Relaxed structures from a DFT study of Mg on In's site at the In core of the 30° Shockley partial in InP (F-43m)

They can include metastable forms and reference structures, such as a clean host or a free molecule. Learned potentials proposed many of the starting structures, and made any amorphous part.

The defect in the dipole's cell (In287MgP288), relaxed in r2SCAN:
576
Lattice="22.3452 -20.4671 0.9988 21.172 20.4671 -0.9253 0 0 16.707" pbc="T T T"
P 13.006 9.787 -0.402
P 27.514 9.779 -0.255
In 15.434 10.627 -0.275
In 29.911 10.64 -0.339
P 15.465 13.191 -0.255
P 17.896 6.387 -0.223
P 25.145 6.374 -0.186
In 20.313 7.227 -0.187
In 27.548 7.226 -0.249
P 20.284 9.782 -0.207
In 22.697 10.629 -0.202
P 22.699 13.185 -0.168
In 17.888 14.041 -0.177
In 25.104 14.036 -0.202
P 22.814 2.967 -0.097
In 17.969 3.835 -0.148
In 25.216 3.82 -0.121
P 17.96 16.601 -0.086
P 25.13 16.59 -0.122
In 20.386 17.468 -0.065
In 15.86 0.441 0.039
In 22.951 0.415 0.043
P 13.522 -0.481 0.141
In 20.706 -2.983 0.176
In 13.55 -3.035 0.292
In 28.005 -2.989 0.253
P 30.53 -7.231 0.398
P 32.982 -3.742 0.388
In 11.178 -6.566 0.48
In 32.947 -6.326 0.491
P 11.227 -4.051 0.491
P 8.74 -7.286 0.619
In 6.347 -3.006 0.734
In 35.446 -2.969 0.808
P 6.392 -0.444 0.868
In 4.059 0.468 0.985
P 35.705 -0.441 1.145
P 42.952 -0.44 1.094
In 40.558 0.424 1.158
P 4.406 3.002 1.236
In 6.86 3.83 1.301
P 6.922 6.387 1.418
Mg 33.55 0.66 1.494
In 35.947 3.927 1.471
P 35.984 6.466 1.537
P 9.974 -0.638 1.633
In 9.361 7.2 1.619
P 11.893 2.92 1.718
P 33.573 3.103 1.694
In 31.152 7.285 1.713
P 31.135 9.829 1.735
In 11.794 10.663 1.668
In 14.303 3.823 1.849
P 14.245 6.38 1.767
P 28.764 6.398 1.837
P 16.654 9.785 1.824
In 26.31 10.629 1.84
In 28.81 3.844 1.884
P 21.525 6.377 1.909
In 16.669 7.226 1.855
In 23.934 7.225 1.899
P 23.904 9.78 1.884
In 19.074 10.63 1.88
P 19.092 13.189 1.911
P 26.306 13.183 1.872
In 21.507 14.042 1.93
P 19.186 2.975 1.961
P 26.425 2.968 1.974
In 21.596 3.822 1.979
P 21.567 16.6 2.017
In 23.979 17.467 1.993
P 24.191 -0.441 2.131
P 31.433 -0.408 2.138
In 12.245 0.41 2.144
In 19.35 0.426 2.142
In 26.59 0.415 2.107
In 21.943 -16.618 2.236
P 16.951 -0.428 2.189
P 19.534 -17.483 2.278
P 22.009 -14.06 2.326
In 24.426 -13.21 2.335
In 22 -6.389 2.341
P 21.935 -3.834 2.268
In 17.104 -2.98 2.3
In 24.348 -2.993 2.281
In 17.218 -13.176 2.38
P 24.448 -10.65 2.37
P 17.209 -10.627 2.418
In 19.618 -9.785 2.37
In 26.869 -9.807 2.418
P 19.588 -7.232 2.356
P 26.861 -7.246 2.39
In 14.755 -6.403 2.443
P 14.711 -3.848 2.406
P 29.248 -3.837 2.37
In 31.662 -2.94 2.413
In 29.284 -6.399 2.466
In 9.963 -3.102 2.475
P 31.726 -10.69 2.565
In 12.377 -9.815 2.56
P 12.359 -7.267 2.605
P 34.16 -7.226 2.605
In 7.534 -6.436 2.713
In 36.594 -6.412 2.824
P 7.56 -3.886 2.772
In 7.824 0.428 2.8
P 36.649 -3.847 2.908
In 39.091 -3.004 3.001
P 2.973 -0.44 3.094
In 0.587 0.435 3.148
P 39.298 -0.444 3.217
In 36.918 0.455 3.228
P 8.135 2.928 3.373
P 37.105 3.003 3.537
In 34.777 7.269 3.646
In 10.594 3.721 3.747
In 32.349 3.939 3.749
P 10.585 6.306 3.729
P 32.358 6.473 3.797
In 13.002 7.208 3.838
P 13.006 9.783 3.776
In 29.925 10.661 3.83
In 27.549 7.243 3.925
P 27.524 9.796 3.92
In 15.43 10.633 3.903
P 15.455 13.199 3.923
P 15.529 2.969 3.975
P 30.002 3.001 3.988
In 17.954 3.816 4.034
P 17.889 6.373 3.956
P 25.15 6.381 3.987
In 20.307 7.221 3.992
P 20.287 9.779 3.969
In 22.7 10.632 3.976
P 22.716 13.191 4.007
In 17.881 14.04 3.998
In 25.125 14.051 3.975
In 30.134 0.452 4.131
P 22.815 2.969 4.075
In 25.212 3.827 4.051
P 17.942 16.601 4.088
P 25.192 16.612 4.053
In 20.366 17.463 4.111
P 20.586 -0.438 4.216
P 27.769 -0.449 4.232
In 15.662 0.424 4.239
In 22.977 0.419 4.204
P 23.131 -17.475 4.323
In 25.554 -16.614 4.332
In 18.341 -16.612 4.373
P 25.628 -14.057 4.429
In 20.805 -13.202 4.42
P 23.212 -7.24 4.437
In 18.379 -6.394 4.447
P 18.32 -3.841 4.381
P 25.573 -3.843 4.389
In 20.722 -2.99 4.351
In 27.994 -3 4.43
P 13.224 -0.437 4.368
P 18.394 -14.054 4.46
In 28.054 -13.214 4.499
P 28.088 -10.652 4.518
P 20.816 -10.644 4.457
In 16.003 -9.798 4.518
In 23.232 -9.798 4.454
P 15.976 -7.248 4.515
In 25.632 -6.402 4.466
In 13.478 -2.986 4.473
P 13.601 -10.658 4.615
In 30.516 -9.809 4.634
P 30.525 -7.234 4.577
P 32.962 -3.759 4.563
In 11.115 -6.357 4.666
In 32.946 -6.347 4.67
P 11.06 -3.768 4.685
P 8.734 -7.256 4.793
In 6.436 -3 4.903
In 35.41 -3 4.99
P 6.737 -0.441 4.993
In 4.294 0.426 5.128
P 35.695 -0.434 5.342
P 42.863 -0.442 5.268
In 40.475 0.435 5.327
P 4.445 2.981 5.403
In 6.886 3.814 5.458
P 6.934 6.376 5.582
In 35.981 3.913 5.656
P 35.973 6.452 5.73
In 33.525 0.676 5.845
In 9.366 7.2 5.787
In 11.796 10.663 5.845
P 11.844 2.884 5.925
P 33.551 3.161 5.873
P 14.232 6.358 5.949
In 31.139 7.293 5.89
P 31.131 9.834 5.905
In 14.275 3.792 6.038
P 28.753 6.404 6.012
In 16.658 7.214 6.031
P 16.65 9.777 5.997
In 26.309 10.622 6.018
P 19.193 2.973 6.135
P 26.408 2.97 6.149
In 28.788 3.854 6.067
P 21.528 6.374 6.085
In 23.937 7.221 6.076
P 23.903 9.776 6.061
In 19.072 10.625 6.054
P 19.094 13.186 6.081
P 26.3 13.175 6.055
In 21.51 14.042 6.099
In 23.985 17.477 6.149
In 21.602 3.82 6.156
P 21.574 16.602 6.179
P 16.971 -0.437 6.286
P 24.153 -0.448 6.315
P 31.354 -0.443 6.277
In 19.366 0.424 6.278
In 26.538 0.418 6.292
In 21.927 -16.614 6.415
P 19.513 -17.478 6.456
P 22 -14.057 6.504
In 24.416 -13.202 6.514
P 24.444 -10.644 6.546
P 19.582 -7.237 6.541
In 21.995 -6.395 6.522
P 14.711 -3.858 6.533
P 21.927 -3.84 6.454
In 17.103 -2.988 6.456
In 24.339 -2.999 6.461
In 17.211 -13.184 6.563
P 17.203 -10.633 6.604
In 19.613 -9.791 6.551
In 26.867 -9.805 6.598
P 26.86 -7.243 6.568
In 14.759 -6.411 6.601
In 29.284 -6.398 6.648
P 29.245 -3.83 6.553
In 31.678 -2.994 6.62
In 12.105 0.4 6.564
P 31.728 -10.69 6.739
In 12.376 -9.822 6.695
P 12.361 -7.276 6.693
P 34.159 -7.226 6.787
In 7.528 -6.451 6.903
In 9.929 -3.1 6.914
In 36.589 -6.397 7.004
P 7.53 -3.905 6.993
P 36.632 -3.826 7.096
In 39.082 -3.004 7.179
P 2.995 -0.427 7.177
In 7.685 0.446 7.225
In 0.599 0.435 7.255
P 39.268 -0.443 7.404
In 36.889 0.461 7.521
P 8.092 2.965 7.575
P 9.934 -0.63 7.741
P 37.092 3.009 7.741
In 34.765 7.293 7.837
In 10.564 3.741 7.941
P 10.577 6.321 7.908
In 32.326 3.947 7.998
P 32.349 6.483 7.965
In 12.998 7.212 8.014
P 13.007 9.787 7.953
In 29.91 10.64 8.008
P 15.56 2.973 8.148
P 17.897 6.386 8.13
In 27.544 7.227 8.114
P 20.286 9.781 8.145
P 27.514 9.779 8.101
In 15.433 10.633 8.074
P 15.463 13.199 8.091
P 29.981 3.004 8.156
In 17.972 3.833 8.206
In 25.213 3.819 8.241
P 25.144 6.373 8.168
In 20.315 7.225 8.168
In 22.698 10.627 8.152
P 22.7 13.183 8.184
In 17.89 14.041 8.17
In 25.106 14.035 8.151
P 25.132 16.589 8.23
In 30.105 0.462 8.328
P 22.812 2.965 8.259
P 17.96 16.601 8.253
In 20.386 17.469 8.28
P 27.743 -0.451 8.383
P 20.542 -0.434 8.403
In 15.863 0.44 8.394
In 22.946 0.412 8.395
P 23.137 -17.477 8.486
In 25.561 -16.616 8.489
In 20.704 -2.986 8.529
P 13.525 -0.482 8.495
In 18.332 -16.613 8.56
P 18.39 -14.057 8.641
P 25.631 -14.06 8.594
In 20.801 -13.205 8.6
P 20.817 -10.648 8.635
In 23.231 -9.801 8.634
P 23.212 -7.245 8.614
In 18.365 -6.388 8.626
In 25.629 -6.404 8.645
P 18.297 -3.833 8.56
P 25.569 -3.847 8.565
In 13.551 -3.035 8.646
In 27.985 -2.997 8.615
In 28.061 -13.227 8.665
P 28.09 -10.661 8.692
In 15.988 -9.79 8.698
P 15.957 -7.236 8.696
P 13.575 -10.623 8.793
In 30.517 -9.813 8.81
P 30.525 -7.237 8.755
In 11.178 -6.567 8.834
P 11.228 -4.052 8.845
P 32.976 -3.761 8.759
In 32.947 -6.346 8.853
P 8.74 -7.287 8.969
In 6.349 -3.007 9.086
In 35.418 -2.93 9.188
P 6.394 -0.444 9.218
In 4.061 0.468 9.332
P 42.936 -0.437 9.424
In 40.539 0.427 9.477
P 35.588 -0.382 9.562
P 4.408 3.002 9.589
In 6.862 3.83 9.654
P 6.923 6.387 9.772
In 35.922 3.897 9.858
P 35.97 6.443 9.902
P 9.975 -0.638 9.987
P 33.517 3.13 10.049
In 9.362 7.201 9.973
In 11.796 10.664 10.025
P 11.894 2.92 10.072
P 14.246 6.38 10.121
In 31.14 7.298 10.07
P 31.132 9.839 10.085
In 14.304 3.823 10.202
P 28.762 6.39 10.195
In 16.669 7.226 10.207
P 16.654 9.786 10.172
P 23.905 9.779 10.239
In 19.074 10.631 10.231
In 26.311 10.628 10.197
P 26.305 13.183 10.227
P 19.189 2.974 10.317
P 26.426 2.967 10.334
In 21.6 3.821 10.338
In 28.818 3.833 10.281
P 21.527 6.376 10.265
In 23.936 7.223 10.258
P 19.092 13.19 10.261
In 21.507 14.043 10.28
In 23.978 17.468 10.343
P 31.256 -0.457 10.398
P 21.566 16.602 10.364
P 16.954 -0.427 10.544
P 24.172 -0.446 10.489
In 12.246 0.409 10.497
In 19.355 0.426 10.499
In 26.565 0.414 10.476
P 19.523 -17.484 10.627
In 21.935 -16.62 10.586
P 21.928 -3.839 10.623
In 24.34 -2.997 10.638
P 22.004 -14.062 10.678
In 17.204 -13.187 10.741
In 24.422 -13.213 10.689
P 24.444 -10.654 10.723
In 19.612 -9.792 10.725
P 26.854 -7.253 10.744
P 19.584 -7.238 10.71
In 21.995 -6.394 10.696
P 29.227 -3.847 10.73
In 17.105 -2.98 10.654
In 33.5 0.664 10.697
P 17.202 -10.636 10.773
In 26.865 -9.813 10.772
In 14.755 -6.403 10.798
In 29.276 -6.407 10.825
P 14.712 -3.848 10.76
In 9.963 -3.102 10.829
In 31.644 -2.965 10.777
P 31.728 -10.689 10.919
In 12.377 -9.814 10.916
P 12.359 -7.267 10.959
P 34.164 -7.226 10.966
In 7.534 -6.437 11.066
P 7.56 -3.886 11.125
In 36.598 -6.403 11.171
In 7.822 0.427 11.153
P 36.66 -3.839 11.251
In 39.108 -3.01 11.35
P 2.972 -0.439 11.437
In 0.585 0.436 11.481
P 39.362 -0.459 11.553
In 36.975 0.383 11.638
P 8.135 2.927 11.727
P 37.098 2.962 11.9
In 34.778 7.275 12.012
In 10.593 3.721 12.101
P 10.585 6.306 12.083
P 13.007 9.782 12.131
In 32.383 3.99 12.18
P 32.349 6.517 12.153
In 13.001 7.208 12.192
In 29.924 10.663 12.186
P 15.529 2.969 12.328
P 30.043 2.969 12.346
P 17.889 6.375 12.308
P 25.154 6.378 12.344
In 20.307 7.223 12.346
In 27.555 7.238 12.287
P 20.286 9.782 12.322
P 27.525 9.792 12.276
In 15.432 10.63 12.251
In 22.699 10.634 12.329
P 15.459 13.193 12.267
In 25.123 14.053 12.328
P 22.822 2.969 12.435
In 17.954 3.817 12.388
In 25.222 3.823 12.417
P 22.713 13.194 12.361
In 17.883 14.036 12.351
P 17.95 16.595 12.441
P 25.188 16.614 12.406
In 30.138 0.394 12.544
In 20.37 17.461 12.462
P 27.75 -0.453 12.591
P 20.591 -0.437 12.576
In 15.664 0.425 12.593
In 22.984 0.419 12.573
P 23.13 -17.475 12.67
In 18.319 -16.623 12.727
In 25.552 -16.613 12.682
P 18.321 -3.84 12.736
P 25.566 -3.848 12.744
In 20.722 -2.989 12.707
P 13.225 -0.436 12.722
P 18.391 -14.062 12.814
P 25.629 -14.057 12.781
In 20.8 -13.207 12.773
P 20.814 -10.648 12.811
In 23.229 -9.801 12.808
P 23.209 -7.243 12.791
In 18.381 -6.393 12.802
In 25.628 -6.405 12.822
In 13.479 -2.985 12.826
In 27.984 -2.999 12.795
In 28.056 -13.212 12.852
P 28.092 -10.649 12.871
In 16.005 -9.795 12.874
P 15.978 -7.246 12.869
P 30.534 -7.226 12.93
P 32.99 -3.731 12.913
P 13.605 -10.652 12.97
In 30.52 -9.802 12.987
In 11.115 -6.355 13.02
In 32.952 -6.319 13.023
P 11.06 -3.766 13.039
P 8.733 -7.254 13.147
In 6.433 -3 13.256
P 6.731 -0.441 13.346
In 35.461 -2.974 13.352
In 4.286 0.427 13.48
In 33.61 0.659 13.506
P 42.897 -0.446 13.615
In 40.519 0.434 13.673
P 35.862 -0.471 13.78
P 4.442 2.981 13.755
In 6.883 3.814 13.811
P 6.933 6.377 13.935
In 35.963 3.898 14.015
P 35.985 6.446 14.083
In 9.365 7.201 14.14
P 33.575 3.111 14.237
In 11.794 10.669 14.197
P 11.843 2.884 14.279
P 14.232 6.357 14.302
In 31.138 7.305 14.256
P 16.649 9.777 14.35
P 31.13 9.844 14.265
In 14.274 3.792 14.391
In 28.828 3.828 14.419
P 21.528 6.376 14.439
P 28.762 6.387 14.368
In 16.657 7.215 14.383
In 23.937 7.222 14.43
P 23.903 9.777 14.414
In 19.07 10.626 14.408
In 26.309 10.624 14.371
P 19.092 13.187 14.438
P 26.299 13.177 14.408
P 19.193 2.975 14.489
P 26.432 2.969 14.51
In 21.602 3.822 14.51
In 21.508 14.044 14.454
P 21.571 16.603 14.536
In 23.982 17.478 14.504
P 16.972 -0.436 14.64
P 31.505 -0.366 14.627
In 19.366 0.426 14.634
P 24.176 -0.442 14.683
In 26.57 0.417 14.672
P 19.518 -17.477 14.801
In 21.928 -16.613 14.764
P 21.931 -3.837 14.809
In 17.104 -2.987 14.81
In 24.343 -2.995 14.818
P 22.005 -14.056 14.855
In 17.214 -13.183 14.916
In 24.419 -13.199 14.866
P 24.449 -10.641 14.899
In 19.617 -9.789 14.905
P 19.586 -7.234 14.895
P 26.869 -7.236 14.92
In 21.998 -6.392 14.877
P 14.712 -3.855 14.886
P 29.269 -3.815 14.899
In 31.692 -2.908 14.946
In 12.102 0.399 14.917
P 17.208 -10.631 14.958
In 12.376 -9.816 15.048
In 26.872 -9.798 14.951
P 12.361 -7.271 15.046
In 14.76 -6.408 14.954
In 29.293 -6.38 14.997
P 31.729 -10.689 15.092
P 34.16 -7.221 15.137
In 7.528 -6.451 15.258
P 7.529 -3.905 15.347
In 9.927 -3.099 15.267
In 36.599 -6.421 15.356
P 36.664 -3.864 15.442
In 39.1 -3.005 15.536
P 2.997 -0.427 15.535
In 0.6 0.436 15.618
In 7.68 0.446 15.578
P 39.375 -0.455 15.767
In 37.008 0.441 15.871
P 8.09 2.964 15.928
P 9.931 -0.629 16.094
P 37.122 3.001 16.087
In 34.769 7.3 16.176
In 10.562 3.741 16.294
In 32.385 3.936 16.34
P 10.575 6.32 16.261
P 32.36 6.478 16.317
In 12.997 7.212 16.367
P 15.558 2.974 16.501
P 30.028 2.994 16.518
In 30.225 0.441 16.707
P 23.136 -17.475 16.839
In 25.561 -16.616 16.843
P 20.546 -0.431 16.758
P 27.828 -0.436 16.75
In 18.345 -16.611 16.911
P 25.632 -14.058 16.947
P 18.299 -3.83 16.914
P 25.585 -3.837 16.917
P 18.403 -14.053 16.992
In 20.81 -13.2 16.953
In 28.062 -13.224 17.019
P 28.092 -10.658 17.045
P 20.824 -10.643 16.988
In 15.991 -9.786 17.049
In 23.238 -9.795 16.987
P 15.959 -7.232 17.049
P 23.22 -7.238 16.967
In 18.368 -6.385 16.979
In 25.639 -6.395 16.996
P 13.579 -10.616 17.144
In 30.519 -9.807 17.162
